Calculated properties

We ran transition-state theory on optB88-vdW//r²SCAN+rVV10 on the reaction [C2H6N]* + MoO2Cl2 → Cl* + [C2H6N]MoO2Cl at a full inhibitor layer of (dimethylamino)trimethylsilane (bound by SiMe3(NMe2) → SiC3H9* + C2H6N*; 0.7 per nm²) on dried a-SiO$_{2}$ with strained, exposed Si sites and 1.4 free OH/nm² (1.45 nm² periodic slab, gas held at 10 Pa) (remark: not checked against measurements; one patch of a glass that a learned potential made; the slab has a lower form; with estimated vibrations) and found that its log10 of the rate constant of the reaction from the adsorbed state in s⁻¹ (400 °C) is -3.6.
We ran detailed balance with unit sticking on RPBE//rev-vdW-DF2 on CH3NCH2 adsorbed on Al/Co-terminated CoAl(110) (remark: the same calculation in rev-vdW-DF2 missed its lab check on binding energies) and found that its log10 of the desorption rate constant in s⁻¹ (200 °C) is 8.4, its log10 of the desorption rate constant in s⁻¹ (300 °C) is 10.0 and its log10 of the desorption rate constant in s⁻¹ (400 °C) is 11.2.
When the Ruddlesden–Popper (RP) compound Sr$_{3}$Ti$_{2}$O$_{7}$ ((001) epi layer, fully strained to SrRuO$_{3}$, sp. gr. I4/mmm) is calculated with DFT-LDA (remark: not checked against measurements), the strain energy relative to the stress-free cell is 4.5 meV per formula unit, the mean in-plane stress (positive if tensile) is 1.3 GPa and the imposed biaxial strain (positive if tensile) is 0.38 %.
When gaseous ZnMe(OCH2CF3) (name: methyl(2,2,2-trifluoroethoxo)zinc) is calculated with ωB97M-V without VV10//ωB97X-D3(BJ), the dipole moment is 1.63 D.